First-principles data

WC run on Al5GaP6 (space group No. 146), neutral Ga vacancy defect (VGa), 48-atom cell, from the pure elements (remark: doubtful: it includes the strain energy of another functional's geometry) finished: ΔE_f = 4.75 eV
PBEsol run on ferrous molybdate (FeMoO4) (space group No. 216), neutral Fe vacancy defect (VFe), 24-atom cell, from the pure elements finished: ΔE_f = 1.15 eV
GAM run on Mo3Ta4 (space group No. 139), neutral Mo vacancy defect (VMo) (site 2 of 2), 35-atom cell, Mo-rich (remark: doubtful: it includes the strain energy of another functional's geometry) finished: ΔE_f = 4.85 eV
r2SCAN run on Ag6As2Sr (space group No. 123), neutral Sr vacancy defect (VSr), 36-atom cell, from the pure elements (remark: doubtful) finished: ΔE_f = 3.90 eV
MACE-MPA-0 (machine-learned potential) run on As2BaGeO8 (space group No. 12), neutral O vacancy defect (VO) (site 1 of 3), 36-atom cell, from the pure elements finished: ΔE_f = 2.06 eV
PET-OMat-S (machine-learned potential) run on AlAs4Ga6Sb3 (space group No. 1), neutral Ga vacancy defect (VGa) (site 6 of 6), 28-atom cell, from the pure elements finished: ΔE_f = 2.25 eV
PET-OMAD-S (machine-learned potential) run on Ge3RuSr (space group No. 194), neutral interstitial Ge (Ge(i)), 30-atom cell, from the pure elements finished: ΔE_f = 2.78 eV
r2SCAN run on Cu4Sc3Si2 (space group No. 189), neutral Si vacancy defect (VSi), 27-atom cell, from the pure elements finished: ΔE_f = 2.42 eV
rev-vdW-DF2 run on CaSe5Sn4 (space group No. 71), neutral Sn vacancy defect (VSn) (site 2 of 2), 30-atom cell, from the pure elements (remark: doubtful: it includes the strain energy of another functional's geometry) finished: ΔE_f = 1.23 eV
r2SCAN+D3(BJ)-ATM run on S3SeZn4 (space group No. 8), neutral Se vacancy defect (VSe) (site 1 of 2), 32-atom cell, from the pure elements (remark: doubtful: it includes the strain energy of another functional's geometry) finished: ΔE_f = 3.98 eV
PBEsol run on Si7Zr10 (space group No. 162), neutral interstitial C (C(i)), 34-atom cell, Si-rich finished: ΔE_f = -0.95 eV
HSE06 run on AlAsGa2P2 (space group No. 1), neutral Ga vacancy defect (VGa) (site 3 of 4), 24-atom cell, from the pure elements (remark: doubtful: it includes the strain energy of another functional's geometry) finished: ΔE_f = 4.95 eV
HSE06 run on SeSiY2 (space group No. 123), neutral Y vacancy defect (VY) (next to 2 Se and 4 Si), 32-atom cell, from the pure elements (remark: doubtful: it includes the strain energy of another functional's geometry) finished: ΔE_f = 5.53 eV
mBEEF run on Mo11W (space group No. 71), neutral Mo vacancy defect (VMo) (site 5 of 5), 24-atom cell, W-rich (remark: doubtful: it includes the strain energy of another functional's geometry) finished: ΔE_f = 3.49 eV
MACE-MPA-0 (machine-learned potential) run on KLaTi2O6 (space group P4/mmm), neutral Li interstitial, 40-atom cell, from the pure elements finished: ΔE_f = 0.26 eV
MACE-MPA-0 (machine-learned potential) run on ScAgPtO4 (space group Imma), neutral O vacancy (next to 1 Ag, 2 Pt and 1 Sc), 28-atom cell, from the pure elements finished: ΔE_f = 2.54 eV
vdW-DF-C09 run on SbTe2Ti2 (space group No. 166), neutral interstitial Te (Te(i)), 35-atom cell, from the pure elements (remark: doubtful: it includes the strain energy of another functional's geometry) finished: ΔE_f = 1.73 eV
HSE06 run on GeSi4O10 (space group F222), neutral Si vacancy, 30-atom cell, from the pure elements (remark: doubtful: two programs disagree under PBEsol) finished: ΔE_f = 13.99 eV
r2SCAN run on BiPSc2 (space group No. 166), neutral interstitial H (H(i)), 28-atom cell, from the pure elements finished: ΔE_f = 0.74 eV
r2SCAN+D3(BJ)+SOC run on Mg2YSnN (space group P4/mmm), neutral C interstitial, 30-atom cell, from the pure elements (remark: doubtful: it includes the strain energy of another functional's geometry) finished: ΔE_f = 2.42 eV
HSE06 run on C4Hf2TiW (space group No. 160), neutral antisite Ti on the W sublattice (TiW), 32-atom cell, from the pure elements (remark: doubtful: it includes the strain energy of another functional's geometry) finished: ΔE_f = -2.36 eV
PBEsol run on Cl6Cs2LiRh (space group No. 164), neutral interstitial O (O(i)), 30-atom cell, from the pure elements finished: ΔE_f = 0.50 eV
PET-OMAD-S (machine-learned potential) run on Ca3Mg2Au3 (space group P-31m), neutral Ca-on-Au antisite, 48-atom cell, from the pure elements finished: ΔE_f = 2.31 eV
PBEsol run on Ag3Ca4Mg (space group No. 123), neutral interstitial O (O(i)), 32-atom cell, from the pure elements finished: ΔE_f = -4.78 eV